First-principles data

formula	symmetry	functional	calculated E_gap [eV]
Ba2Pd5Si4	Cmce	r2SCAN	0.0